Simulation summary

TlAg3HfS4 (space group P-43m) was studied in r2SCAN+rVV10, where its average partial charge on thallium by Bader partitioning equals 0.68 e, its average partial charge on silver by Bader partitioning equals 0.36 e, its average partial charge on hafnium by Bader partitioning equals 2.01 e and its average partial charge on sulfur by Bader partitioning equals -0.94 e.

Within r2SCAN, monoclinic Zr₃Co₂Si₄ (space group C2/m) is found to have an average partial charge on zirconium by Bader partitioning of 1.53 e, an average partial charge on cobalt by Bader partitioning of -0.74 e and an average partial charge on silicon by Bader partitioning of -0.78 e.

Within r2SCAN, orthorhombic Sc₂RuPtGa₄ (space group Amm2) is found to have an average partial charge on scandium by Bader partitioning of 1.61 e, an average partial charge on ruthenium by Bader partitioning of -1.28 e, an average partial charge on platinum by Bader partitioning of -1.68 e and an average partial charge on gallium by Bader partitioning of -0.06 e.

Within r2SCAN, hexagonal HfPtIn (space group P6̄2c) is found to have an average partial charge on hafnium by Bader partitioning of 1.75 e, an average partial charge on platinum by Bader partitioning of -1.92 e and an average partial charge on indium by Bader partitioning of 0.17 e.

rhombohedral Ag₆NiF₁₂ (space group R3̄) was studied in r2SCAN+U, where its average partial charge on silver by Bader partitioning equals 1.12 e, its average partial charge on nickel by Bader partitioning equals 1.55 e and its average partial charge on fluorine by Bader partitioning equals -0.69 e.

monoclinic Bi₂CrSe₄Cl (space group C2/m) was studied in r2SCAN+rVV10, where its average partial charge on bismuth by Bader partitioning equals 1.23 e, its average partial charge on chromium by Bader partitioning equals 1.27 e, its average partial charge on selenium by Bader partitioning equals -0.75 e and its average partial charge on chlorine by Bader partitioning equals -0.71 e.

C15H16O2S (space group P-1) was studied in r2SCAN+rVV10, where its average partial charge on carbon by Bader partitioning equals 0.07 e, its average partial charge on hydrogen by Bader partitioning equals 0.07 e, its average partial charge on oxygen by Bader partitioning equals -1.20 e and its average partial charge on sulfur by Bader partitioning equals 0.29 e.

triclinic potassium tetrasilicate (K₂Si₄O₉) (space group P1̄) was studied in r2SCAN, where its average partial charge on potassium by Bader partitioning equals 0.88 e, its average partial charge on silicon by Bader partitioning equals 3.34 e and its average partial charge on oxygen by Bader partitioning equals -1.68 e.

Within r2SCAN, orthorhombic Mg₃RhGa (space group Pmmn) is found to have an average partial charge on magnesium by Bader partitioning of 1.50 e, an average partial charge on rhodium by Bader partitioning of -2.79 e and an average partial charge on gallium by Bader partitioning of -1.71 e.

triclinic W₂OF₈ (space group P1) was studied in r2SCAN+U+rVV10, where its average partial charge on tungsten by Bader partitioning equals 3.11 e, its average partial charge on oxygen by Bader partitioning equals -1.07 e and its average partial charge on fluorine by Bader partitioning equals -0.64 e.

Na2Ra4W2O11 (space group Amm2) was studied in r2SCAN, where its average partial charge on sodium by Bader partitioning equals 0.88 e, its average partial charge on radium by Bader partitioning equals 1.64 e, its average partial charge on tungsten by Bader partitioning equals 3.02 e and its average partial charge on oxygen by Bader partitioning equals -1.30 e.

Within r2SCAN+rVV10, KLiTiTe3 (space group P21/m) is found to have an average partial charge on potassium by Bader partitioning of 0.80 e, an average partial charge on lithium by Bader partitioning of 0.86 e, an average partial charge on titanium by Bader partitioning of 1.55 e and an average partial charge on tellurium by Bader partitioning of -1.07 e.

Within r2SCAN, rhombohedral PdAu₂ (space group R3̄m) is found to have an average partial charge on palladium by Bader partitioning of 0.04 e and an average partial charge on gold by Bader partitioning of -0.02 e.

orthorhombic LaI₂Cl (space group Cmcm) was studied in r2SCAN+rVV10, where its average partial charge on lanthanum by Bader partitioning equals 1.95 e, its average partial charge on iodine by Bader partitioning equals -0.62 e and its average partial charge on chlorine by Bader partitioning equals -0.72 e.

Within r2SCAN+rVV10, Bi5Al3Cl12 (space group R-3c) is found to have an average partial charge on bismuth by Bader partitioning of 0.49 e, an average partial charge on aluminum by Bader partitioning of 2.46 e and an average partial charge on chlorine by Bader partitioning of -0.82 e.

Within r2SCAN, Ca2Rh4InGa3 (space group P-4m2) is found to have an average partial charge on calcium by Bader partitioning of 1.45 e, an average partial charge on rhodium by Bader partitioning of -0.99 e, an average partial charge on indium by Bader partitioning of 0.38 e and an average partial charge on gallium by Bader partitioning of 0.23 e.

Within r2SCAN+U, monoclinic Cs₂PuO₂F₄ (space group C2/m) is found to have an average partial charge on cesium by Bader partitioning of 0.93 e, an average partial charge on plutonium by Bader partitioning of 2.85 e, an average partial charge on oxygen by Bader partitioning of -0.83 e and an average partial charge on fluorine by Bader partitioning of -0.76 e.

Within r2SCAN, cubic NiMn₂Se₄ (space group Fd3̄m) is found to have an average partial charge on nickel by Bader partitioning of 0.52 e, an average partial charge on manganese by Bader partitioning of 1.17 e and an average partial charge on selenium by Bader partitioning of -0.71 e.

tetragonal Cu₂NiSn (space group P4/mmm) was studied in r2SCAN, where its average partial charge on copper by Bader partitioning equals -0.06 e, its average partial charge on nickel by Bader partitioning equals -0.22 e and its average partial charge on tin by Bader partitioning equals 0.35 e.

trigonal Ti₁₀CuSn₇ (space group P3̄1m) was studied in r2SCAN, where its average partial charge on titanium by Bader partitioning equals 1.07 e, its average partial charge on copper by Bader partitioning equals -0.96 e and its average partial charge on tin by Bader partitioning equals -1.39 e.

monoclinic CaLaO₂(O₂) (space group Cm) was studied in r2SCAN, where its average partial charge on calcium by Bader partitioning equals 1.60 e, its average partial charge on lanthanum by Bader partitioning equals 2.09 e and its average partial charge on oxygen by Bader partitioning equals -0.92 e.

Sr4PdIr2O9 (space group P1) was studied in r2SCAN, where its average partial charge on strontium by Bader partitioning equals 1.63 e, its average partial charge on palladium by Bader partitioning equals 0.74 e, its average partial charge on iridium by Bader partitioning equals 1.62 e and its average partial charge on oxygen by Bader partitioning equals -1.16 e.

Within r2SCAN, tetragonal Ba₂LaPd (space group P4/nmm) is found to have an average partial charge on barium by Bader partitioning of 0.20 e, an average partial charge on lanthanum by Bader partitioning of 1.27 e and an average partial charge on palladium by Bader partitioning of -1.66 e.

Within r2SCAN+rVV10, rhombohedral In₂ZrNb₂S₆ (space group R32) is found to have an average partial charge on indium by Bader partitioning of 0.67 e, an average partial charge on zirconium by Bader partitioning of 1.88 e, an average partial charge on niobium by Bader partitioning of 1.61 e and an average partial charge on sulfur by Bader partitioning of -1.07 e.

Within r2SCAN, Zr2Au3Al5 (space group Cmc21) is found to have an average partial charge on zirconium by Bader partitioning of 1.46 e, an average partial charge on gold by Bader partitioning of -3.43 e and an average partial charge on aluminum by Bader partitioning of 1.47 e.

Within r2SCAN, tetragonal FeNi₂ZnN (space group P4/mmm) is found to have an average partial charge on iron by Bader partitioning of 0.67 e, an average partial charge on nickel by Bader partitioning of 0.25 e, an average partial charge on zinc by Bader partitioning of 0.18 e and an average partial charge on nitrogen by Bader partitioning of -1.34 e.

orthorhombic Fe₂Pd₃Pt (space group Cmmm) was studied in r2SCAN, where its average partial charge on iron by Bader partitioning equals 0.74 e, its average partial charge on palladium by Bader partitioning equals -0.31 e and its average partial charge on platinum by Bader partitioning equals -0.57 e.

orthorhombic In₂Ga₇Sn (space group Cmmm) was studied in r2SCAN, where its average partial charge on indium by Bader partitioning equals 0.21 e, its average partial charge on gallium by Bader partitioning equals -0.06 e and its average partial charge on tin by Bader partitioning equals -0.02 e.

Within r2SCAN+rVV10, triclinic TlPuGeS₄ (space group P1̄) is found to have an average partial charge on thallium by Bader partitioning of 0.70 e, an average partial charge on plutonium by Bader partitioning of 1.86 e, an average partial charge on germanium by Bader partitioning of 1.38 e and an average partial charge on sulfur by Bader partitioning of -0.98 e.

Cs3KMn2Br8 (space group P-3m1) was studied in r2SCAN+U+rVV10, where its average partial charge on cesium by Bader partitioning equals 0.87 e, its average partial charge on potassium by Bader partitioning equals 0.82 e, its average partial charge on manganese by Bader partitioning equals 1.30 e and its average partial charge on bromine by Bader partitioning equals -0.76 e.

V2RhPd (space group P4/mmm) was studied in r2SCAN, where its average partial charge on vanadium by Bader partitioning equals 0.99 e, its average partial charge on rhodium by Bader partitioning equals -1.00 e and its average partial charge on palladium by Bader partitioning equals -0.99 e.

Within r2SCAN, monoclinic AgZn₃F₈ (space group Cm) is found to have an average partial charge on silver by Bader partitioning of 1.28 e, an average partial charge on zinc by Bader partitioning of 1.53 e and an average partial charge on fluorine by Bader partitioning of -0.73 e.